crystal, symmetry, case, observed, method, remark, result
SiF4, "I-43m, cubic", -, -, HSE06+D3, -, calculated smallest direct gap 10.86 eV; shear modulus (Hill average) 3.75 GPa; Young's modulus (Hill average) 9.79 GPa; elastic constant C11 9.99 GPa; elastic constant C12 7.57 GPa; elastic constant C44 7.62 GPa
In2Ga3AsSb4, "R3m, rhombohedral", -, -, HSE06, -, calculated smallest direct gap 0.174 eV
Ti2RuNiBi2, I-42d, on the lattice of Zr2RuNiBi2, -, optB88-vdW, -, calculated smallest direct gap 0.562 eV
C5H10N2O5, C2/c, at 1 GPa, -, HSE06+D3(BJ), -, calculated smallest direct gap 6.369 eV
SrCu4Sn, F-43m, -, -, LDA, doubtful: the gap is so narrow that the bands may be crossed or inverted, calculated smallest direct gap 0.761 eV
Ca3Hf2S7, I4/mmm, -, -, HSE06, -, calculated smallest direct gap 1.666 eV
CaZrN2, R-3m, on the lattice of SrZrN2, -, evGW0@r²SCAN, -, calculated smallest direct gap 2.125 eV
Sr2Cu2O5, "Pbam, orthorhombic", "-3% uniaxial strain along [001], other dimensions held", -, HSE06, doubtful, calculated smallest direct gap 0.967 eV
ScHfTaO6, P-31c, "-2.25% biaxial strain in the (0001) plane, other dimensions held", -, EV93, -, calculated smallest direct gap 4.172 eV
Be2SnGePAs3, P1, -, -, HSE06, -, calculated smallest direct gap 1.637 eV
In6AlSb7, "R3m, rhombohedral", "+1.5% uniaxial strain along [1-100], other dimensions held", -, HSE06, -, calculated smallest direct gap 0.360 eV
ordered Mg0.8Zn0.2Te, "R-3m, rhombohedral", -, -, HSE06, -, calculated smallest direct gap 0.905 eV
C4F6, R-3m, at 3 GPa, -, r²SCANh, -, calculated smallest direct gap 7.274 eV
Ag2HgSiS3Te, "Cm, monoclinic", "+2% biaxial strain in the (010) plane, other dimensions held", -, HSE06, -, "calculated smallest direct gap 1.295 eV; energy relative to the unstrained cell 6.530 meV/atom; mean in-plane stress, positive in tension 2.155 GPa"
C4H4N6S5, "P21/c, monoclinic", -, -, HISS+SOC, -, calculated smallest direct gap 2.201 eV; hole mass (harmonic mean over directions) 2.389 m_e
Sr2In2O2S3, "C2/m, monoclinic", -, -, PBEsol, -, calculated smallest direct gap 1.893 eV
NaBa2O6At, "Fm-3m, cubic", "-3.6% uniaxial strain along [001], other dimensions held", -, PBEsol, -, calculated smallest direct gap 1.125 eV
AuVO3, "R-3, rhombohedral", -, -, r²SCANh, -, calculated smallest direct gap 1.352 eV; median energy of the optical transitions 3.862 eV
C19Cr2Fe3O19Sb2, "P-1, triclinic", "-3% uniaxial strain along [010], other dimensions held", -, HSE06, -, calculated smallest direct gap 2.814 eV
C7H3IN4, "P21, monoclinic", at 1.5 GPa, -, HSE06+D3(BJ), -, calculated smallest direct gap 3.546 eV; hole mass (harmonic mean over directions) 1.450 m_e
Ga2Zn2O5, "P-3m1, trigonal", -, -, RS-DDH, -, calculated smallest direct gap 3.825 eV
TePCl, "P3m1, trigonal", -, -, PBEsol+D3, -, calculated smallest direct gap 1.083 eV
chalcopyrite ZnGeAs2, -, +2.4% uniaxial strain along [100], "unstrained ZnGeAs2 (chalcopyrite, I-42d): band gap 1.15 eV (at Γ)", r²SCAN0, -, calculated smallest direct gap 1.688 eV
C32H34N2O2Te2, "P-1, triclinic", -, -, HSE06+D3(BJ), -, calculated smallest direct gap 1.348 eV; hole mass (harmonic mean over directions) 2.825 m_e
C18H12N4, "P-1, triclinic", at 0.5 GPa, -, DD-r²SCANH, -, calculated smallest direct gap 2.886 eV
IrAlF6, "R-3, rhombohedral", -, -, BLYP, -, calculated smallest direct gap 1.864 eV
Li3PSe4, Pmn21, -0.8% biaxial strain in the (010) plane, -, LDA, -, calculated smallest direct gap 1.856 eV
Sc4InAl2N7, "R-3m, rhombohedral", at 4.5 GPa, -, LDA, -, calculated smallest direct gap 1.421 eV
C18H22Al2O4Se2, "P-1, triclinic", -, -, r²SCAN+rVV10, -, calculated smallest direct gap 4.000 eV
Cs2TlAlCl6, "Fm-3m, cubic", -1.5% biaxial strain in the (111) plane, -, r2SCAN, -, calculated smallest direct gap 4.617 eV
BiSbS3, "C2/m, monoclinic", -, -, evGW@r²SCAN, -, calculated smallest direct gap 1.776 eV
NaGaCl3Br, "Cm, monoclinic", -3.6% uniaxial strain along [010], -, PBEsol, -, calculated smallest direct gap 3.652 eV